Formula & Symmetry & System & Functional & Remark & Result \\
\hline
pristine Cu(111) & - & reaction Hf(NMe2)4 → C8H23HfN4* + H* (by C-H scission; Hf(NMe2)4 = tetrakis(dimethylamido)hafnium) at a full inhibitor layer of ethanol (bound by EtOH → C2H5O* + ½ H2; 4.7 per nm²), less one molecule per cell,, 1.48 nm² cell, gas at 10 Pa & transition-state theory on r2SCAN+rVV10 & not checked against measurements; assumes that the H is carried off; from a constrained structure, not a true saddle; the inhibitors move aside, over an unknown barrier; with estimated vibrations & log10 of the site-normalized net reaction rate in s⁻¹ at 150 °C, with competing channels neglected -10.5; log10 of the site-normalized net reaction rate in s⁻¹ at 250 °C, with competing channels neglected -9.5; log10 of the site-normalized net reaction rate in s⁻¹ at 350 °C, with competing channels neglected -8.8 \\
amorphous In-Ga-Zn oxide (In:Ga:Zn = 4:1:1) & - & O atom (bonded to 2 Ga and 1 Zn at 1.88 to 1.92 Å), defect-free, quenched sample 3 & r2SCAN with semicore states & such values missed their lab check; a learned potential made the glass & oxygen-17 quadrupolar coupling C_Q 3.49 MHz \\
CHCHCHC + O → CCHCHC + OH reaction with all species adsorbed on Rh(111) & - & - & rev-vdW-DF2 & not checked against measurements & energy change of the surface reaction, each species adsorbed on its own 0.04 eV \\
otherwise H-covered 4H-SiC(0001) & - & reaction SiH3* + H* → SiH2* + H2(g) (elimination from an adsorbed fragment; the group's H leaves with the other site's H, and its Si atom bonds to that site) at two neighbouring top atoms (Si-SiH3 and Si-H), 0.98 nm² cell & r2SCAN+rVV10 & not checked against measurements & activation energy 3.08 eV; reverse activation energy relative to the adsorbed products 1.58 eV \\
α-quartz silica & - & Pb$_{\mathrm{Si}}$ center, charge +1, spin 1/2, about C1 symmetry, nucleus: Si with 4 O at 1.60 to 1.64 Å, 3.35 Å from the atom with the most spin & HSE06 & HSE06, which gave the structure, may spread the hole too far; the isotropic part lacks core polarization & ²⁹Si A-tensor principal component of least magnitude 1.64 MHz; ²⁹Si principal hyperfine coupling constant (intermediate in magnitude) 2.89 MHz; silicon-29 hyperfine interaction along the principal axis of strongest coupling 3.03 MHz \\
amorphous InGaZnO4 with 6.9 OH per nm² & - & Si atom (in Cl5Si2; bonded to 3 Cl and Si) of reacted Si2Cl6 (split into Cl5Si2 (on O) and Cl (on Ga)), coverage 0.86 per nm² & r2SCAN ΔSCF on r2SCAN+rVV10 geometries & not checked against measurements; one small patch, and a learned potential made the glass; the surface is metastable, as it has a lower form; other products may be lower & chemical shift ΔE$_b$ of the silicon 2p3/2 binding energy relative to silicon bonded to 3 chlorine atoms and to silicon in Si$_2$Cl$_6$ vapour -1.35 eV; initial-state contribution to the Si 2p3/2 core-level shift relative to Si bonded to 3 Cl and Si in gas-phase Si$_2$Cl$_6$ -0.50 eV; core-hole screening contribution to the Si 2p3/2 binding energy shift with respect to Si bound to 3 Cl and another Si in gaseous Si$_2$Cl$_6$ -0.85 eV \\
asymmetric 35.4° grain boundary (1 -4 1)/(-11 -4 5) (Σ27) in CsCl-type NiAl & - & - & RPBE & not checked against measurements & γ$_{GB}$ 1.13 J/m2 \\
OH⁻-induced splitting of Sn(OH)$_3$-OSn(OH)$_3$ (SnO$_2$ model cluster) at its Sn–O bond under aqueous conditions & - & 3 further explicit waters, etchant at 1 mol/L, hydrolysis & r2SCAN-D4/SMD//B3LYP-D4 & this method missed its lab check; includes the metal's uptake of water; the metal may hold too few waters; forms with a further bridge, which can be much lower, were left out & Gibbs energy change ΔG for forming the prereaction complex from the separated reactants at 25 °C -136.8 kJ/mol; transition-state Gibbs energy with respect to the separated reactants (Sn–O scission, 25 °C) -96.1 kJ/mol; Gibbs free energy of the product complex relative to the separated reactants at 25 °C -104.0 kJ/mol \\
amorphous In-Ga oxide (In:Ga = 1:5) & - & In atom (with a share of the trapped electrons; neighbours O at 2.09, 2.12 and 2.19 Å; nearest metal Ga at 2.48 Å; 2.64 Å from the defect) at interstitial H (charge -1; as a hydroxyl; nearest metals Ga at 2.3 Å, Ga at 2.4 Å, In at 2.6 Å, Ga at 2.8 Å and Ga at 3.0 Å) & LAK ΔSCF on r2SCAN geometries & not checked against measurements; a learned potential made the glass; metals trap two of the electrons, and in HSE06 such forms are almost never as stable as charge +1; without the cell's charged background, about 0.2 eV higher per unit of positive charge & E$_B$(In 3d) − ⟨E$_B$(In 3d, defect-free film)⟩ -0.27 eV \\
reaction HCl* + O* → OH* + Cl* on Si-terminated C54-TiSi2(111) & - & - & harmonic transition-state theory on rev-vdW-DF2 & this method missed its lab check on barriers; a lower minimum lies just before the saddle & log10 of the forward rate coefficient in s⁻¹ per surface site at 200 °C, for unit coverages of the reactants 12.5; log10 of the forward rate coefficient in s⁻¹ per surface site at 300 °C, for unit coverages of the reactants 12.3; log10 of the forward rate coefficient in s⁻¹ per surface site at 400 °C, for unit coverages of the reactants 12.2 \\
amorphous In-Ga-O with In:Ga = 3:1 & - & O atom (neighbours In at 2.12 Å (which has 5 O), In at 2.14 Å (5 O), In at 2.16 Å (6 O), In at 2.34 Å (7 O)), defect-free, quenched sample 1 & HSE06 ΔSCF on r2SCAN geometries & not checked against measurements; a learned potential made the glass & E$_B$(O 1s) − ⟨E$_B$(O 1s, defect-free film)⟩ -0.18 eV \\
partially I-substituted Ge(111):H (one H per top Ge atom, 7.2 H nm⁻² exchanged for I) & - & 1.25 nm² cell & r2SCAN+rVV10 & from a provisional projection & ⟨ICOHP⟩ of intact Ge–Ge back bonds, before modification, surface Ge sites taking up 1 added I -5.29 eV; bond-averaged ICOHP for intact back bonds from surface Ge with 1 added I to neighboring Ge, after modification -5.23 eV \\
zinc-blende SiGe & - & nearest-neighbor V$_{\mathrm{Si}}$–F$_{\mathrm{i}}$ pair, an ordered alloy, net spin 2 μB at charge -1 and 1 μB at charge -2 & r²SCAN & the same atoms are lower as another defect; the spin is unsure; one charge would lose its carrier to a band; from an extrapolated curve; such barriers missed their lab check, and real ones can be far lower & classical h⁺ capture barrier (CCD curve crossing, q$_{initial}$ = -2) 1.20 eV \\
iridium (Ir) & Fm$\bar{3}$m & free-standing 0.45 nm diameter [110] nanowire, 3 atoms per repeat & PBEsol on rescaled r2SCAN geometries & not checked against measurements; the relaxation wasn't fully converged & excess energy with respect to bulk at 0 K 2.814 eV per atom; energy relative to bulk, normalised to the nominal surface area (T = 0 K) 3.57 J/m2 \\
amorphous In-Ga-Zn-O (In:Ga:Zn = 10:1:1) & - & In atom (bonded to 6 O; 3.20 Å from the defect) at interstitial H (charge +1; as a hydroxyl; nearest metals In at 2.5 Å, In at 2.6 Å, In at 2.6 Å, In at 2.9 Å and In at 3.1 Å) & LAK on r2SCAN geometries & such values missed their lab check, which had only other elements; a learned potential made the glass & ¹¹⁵In NQCC (C_Q) -135 MHz \\
Al$_8$Mo$_3$ & C2/m & 0.2 at.% excess Al, cell with β = 101° & r2SCAN + dilute-defect thermodynamics & this method missed its lab check on diffusion in compounds; a lower path may exist & apparent b-axis diffusion activation energy at 300 °C, Mo antisite–vacancy complex mechanism, formation plus migration 7.27 eV; sum of effective formation and migration energies for Mo interstitial diffusion along b at 300 °C 8.05 eV \\